First-principles data

crystal, symmetry, system, functional, remark, result
Ru, #194, "defect pair of interstitial hydrogen and off-center chlorine substituting for ruthenium, 96-site supercell, Cl–H distance 2.13 Å, no shared host neighbors, Cl coordinated by 3 Ru and H by 3 Ru", RPBE on rescaled r²SCAN geometries, not checked against measurements; may include binding to the vacancy beside Cl, binding energy (positive for attraction) 0.205 eV
zircon-type HfO₄Si, -, "Si vacancy defect (v_Si), charge +2, spin 2, about Cs symmetry, nucleus: Si with 5 O at 1.65 to 1.86 Å, part of the defect, 3.28 Å from the atom with the most spin", PBEsol on HSE06 geometries, "a lower, rearranged state exists; the state is in doubt", site spin magnetisation (Voronoi-cell integration) -0.020 electrons
C, Fd-3m, "Re on C's site, charge +1, 2 unpaired electrons", DFT (PBEsol), "from a small supercell, whose images affect the defect strongly", onsite force constant Φii of the rhenium atom along any direction 50.2 eV/Å²
"aqueous conversion of [Fe(C2H3N3)2(H2O)4]²⁺ (octahedral, quintet, ligand bound by 2 ring N, protonated at ring N ×2) to [Fe(C2H3N3)2(H2O)3]²⁺ (trigonal bipyramidal, quintet, ligand bound by 2 ring N, protonated at ring N ×2)", -, "balanced by liquid water; ligand, in any protonation state: 1,2,4-triazole", ωB97M-V/SMD//B3LYP-D4 with no outer waters, not checked against measurements, standard free energy change ΔG° at 25 °C 4.6 kJ/mol
Mo_4 on clean monoclinic ZrO₂(1̄11), -, "most stable cluster geometry obtained, surface reaction not included", DFT (PBEsol), the same calculation in r2SCAN+rVV10 missed its lab check; rests on an intact structure that is metastable against reacting with the surface, energy gain per atom on clustering of isolated adatoms (positive if clustering is favourable) 2.45 eV; dissociation energy for loss of one atom as an isolated adatom 3.51 eV
RhSi, Pnma, "Cl migration by the interstitial mechanism, at rest Cl takes a site of Si and pushes that atom out", DFT (r2SCAN), "not checked against measurements; the small cell strains the saddle, raising its energy; one hop wasn't confirmed by a DFT saddle, so a barrier may be higher", diffusion barrier along [010] without ZPE correction 1.21 eV; migration energy Em along [010] including zero-point energy 1.19 eV
wurtzite BeO with Mg on 4.17% of the cation sites, -, "stress-free, one quasi-random Be46Mg2O48 cell", r²SCAN+rVV10, -, average Bader charge per O atom -1.75 e
Os2Al3, I4/mmm, "free-standing 0.47 nm diameter [100] nanowire, 4 atoms per repeat, as Al2Os2", PBEsol on rescaled r²SCAN geometries, the relaxation wasn't fully converged, "electronic density of states at the Fermi energy, N(EF) 0.752 states/(eV atom)"
(111) face of bare palladium, -, "ordered monolayer of the carboxylic acid C19H38O2 (R-COOH → RCOO* + ½ H2, R = octadecyl), molecular coverage 5.09 nm⁻², 1 per periodic cell", r²SCAN+rVV10 on rev-vdW-DF2 geometries, not checked against measurements; r2SCAN+rVV10's magnetism here may be an artefact, "average reaction energy per adsorbate (uncoated surface and gas as reference, negative = favourable) -1.78 eV; bare-surface work function Φ0 5.34 eV"
a Si vacancy near the interface of SiO2 on Si0.75Ge0.25(110) strained to Si, -, "8.5 Å into the Si0.75Ge0.25 from interface 2, at a site bonded to 1 Ge + 3 Si", DFT (r2SCAN), one site in one model; a nearby site is lower; a lower state of another sort isn't counted; the same calculation in HSE06 missed its lab check, effective correlation energy U for defect charge q = +1 0.16 eV; effective correlation energy U for defect charge q = 0 0.64 eV; effective correlation energy U for defect charge q = -1 0.39 eV; effective correlation energy U for defect charge q = -2 0.34 eV
NTi, #225, "(100) cleavage through a layer of substitutional Cu on Ti sites, Cu sheet, 2.79 per nm² or 1 per 4 primitive cells of the plane, charge-balanced cell, separation between atomic planes 2.12 Å apart, outermost atoms Ti and N on either side", DFT (r2SCAN), -, energy per unit area to pull the two half-crystals rigidly apart by 0.25 Å 0.432 J m-2; energy per unit area to pull the two half-crystals rigidly apart by 0.38 Å 0.803 J m-2; energy per unit area to pull the two half-crystals rigidly apart by 0.45 Å 1.009 J m-2; energy per unit area to pull the two half-crystals rigidly apart by 0.65 Å 1.558 J m-2; energy per unit area to pull the two half-crystals rigidly apart by 0.9 Å 2.118 J m-2; energy per unit area to pull the two half-crystals rigidly apart by 1.4 Å 2.778 J m-2
wurtzite AlN co-doped with Mg (16.7% of cation sites) and Ti (16.7% of cation sites), -, "film orientation (0001), +3% biaxial strain, single quasi-random Al₃₂Mg₈Ti₈N₄₈ supercell, lowest unconstrained path located for switching 48 formula units", DFT (LDA), not checked against measurements, activation barrier for ferroelectric switching 37.3 meV per formula unit